[r²SCAN] ordered Hf0.5Zr0.5O2 in Pc, vacancy on the Hf sublattice adjacent to a H interstitial (V_Hf–H_i), polar orthorhombic phase, Hf and Zr in alternate (001) planes, charge -3, C1 symmetry, atom: the defect's H, with 1 O as neighbours: on-site force constant along the stiffest axis (all other atoms fixed) = 48.1 eV/Å², middle eigenvalue of the on-site force-constant matrix with all other atoms held fixed = 2.37 eV/Å², minimum principal value of the onsite force-constant tensor Φ_ii (all other atoms clamped) = 0.75 eV/Å², decrease in harmonic zero-point energy on replacing hydrogen with deuterium = 85 meV
[r²SCAN] diamond cubic Si, substitutional Zn adjacent to a H interstitial (Zn_Si–H_i), charge 0, C1 but nearly Cs symmetry, atom: the defect's H, with 1 Si and 1 Zn as neighbours (remark: a nearby empty level may soften the modes too much): on-site force constant along the stiffest axis (all other atoms fixed) = 19.0 eV/Å², middle eigenvalue of the on-site force-constant matrix with all other atoms held fixed = 0.82 eV/Å², minimum principal value of the onsite force-constant tensor Φ_ii (all other atoms clamped) = 0.42 eV/Å²
[r²SCAN] monoclinic HfO2 in P21/c, C on O's site next to N on O's site, charge +2, at a 3-fold site of O, C1 symmetry, atom: the defect's N, with 1 C and 3 Hf as neighbours: on-site force constant along the stiffest axis (all other atoms fixed) = 71.6 eV/Å², middle eigenvalue of the on-site force-constant matrix with all other atoms held fixed = 9.06 eV/Å², minimum principal value of the onsite force-constant tensor Φ_ii (all other atoms clamped) = 7.25 eV/Å²
[r²SCAN] α-Al2O3 in R-3c, F on O's site next to interstitial H, charge -2, C1 symmetry, atom: the defect's F, with 2 Al as neighbours: on-site force constant along the stiffest axis (all other atoms fixed) = 26.3 eV/Å², middle eigenvalue of the on-site force-constant matrix with all other atoms held fixed = 12.0 eV/Å², minimum principal value of the onsite force-constant tensor Φ_ii (all other atoms clamped) = 8.48 eV/Å²
[r²SCAN] α-quartz SiO2 in P3221, C on Si's site next to P on Si's site, charge +1, C1 symmetry, atom: the defect's P, with 4 O as neighbours: on-site force constant along the stiffest axis (all other atoms fixed) = 89.3 eV/Å², middle eigenvalue of the on-site force-constant matrix with all other atoms held fixed = 53.1 eV/Å², minimum principal value of the onsite force-constant tensor Φ_ii (all other atoms clamped) = 52.0 eV/Å²
[r²SCAN] h-BN, N-on-B antisite adjacent to a H interstitial (N_B–H_i), at the measured lattice, charge +1, C3v symmetry, atom: the defect's H, with 1 N as neighbours: on-site force constant along the stiffest axis (all other atoms fixed) = 28.8 eV/Å², middle eigenvalue of the on-site force-constant matrix with all other atoms held fixed = 7.97 eV/Å², minimum principal value of the onsite force-constant tensor Φ_ii (all other atoms clamped) = 7.96 eV/Å², decrease in harmonic zero-point energy on replacing hydrogen with deuterium = 101 meV
[r²SCAN] HfSiO4 in I41/amd, H interstitial adjacent to a H interstitial (H_i–H_i), charge -2, C2 symmetry, atom: the other of the defect's two H, with 2 Si as neighbours: on-site force constant along the stiffest axis (all other atoms fixed) = 15.6 eV/Å², middle eigenvalue of the on-site force-constant matrix with all other atoms held fixed = 6.83 eV/Å², minimum principal value of the onsite force-constant tensor Φ_ii (all other atoms clamped) = 3.83 eV/Å², decrease in harmonic zero-point energy on replacing hydrogen with deuterium = 79 meV
[r²SCAN] 4H-SiC, C-on-Si antisite adjacent to S substituting for C (C_Si–S_C), 4H polytype, charge 0, Cs symmetry, atom: the defect's C, with 3 C as neighbours: on-site force constant along the stiffest axis (all other atoms fixed) = 23.3 eV/Å², middle eigenvalue of the on-site force-constant matrix with all other atoms held fixed = 22.4 eV/Å², minimum principal value of the onsite force-constant tensor Φ_ii (all other atoms clamped) = 11.8 eV/Å²
[r²SCAN] β-Ga2O3, C substituting for O adjacent to a vacancy on the O sublattice (C_O–V_O), charge -2, at a 4-fold site of O and a 3-fold site of O, C1 symmetry, atom: the defect's C, with 4 Ga as neighbours: on-site force constant along the stiffest axis (all other atoms fixed) = 35.4 eV/Å², middle eigenvalue of the on-site force-constant matrix with all other atoms held fixed = 20.5 eV/Å², minimum principal value of the onsite force-constant tensor Φ_ii (all other atoms clamped) = 18.4 eV/Å²
[r²SCAN] wurtzite GaN in P63mc, Fe substituting for Ga adjacent to S substituting for N (Fe_Ga–S_N), charge +1, C3v symmetry, atom: the defect's S, with 3 Ga and 1 Fe as neighbours: on-site force constant along the stiffest axis (all other atoms fixed) = 15.9 eV/Å², middle eigenvalue of the on-site force-constant matrix with all other atoms held fixed = 15.9 eV/Å², minimum principal value of the onsite force-constant tensor Φ_ii (all other atoms clamped) = 15.8 eV/Å²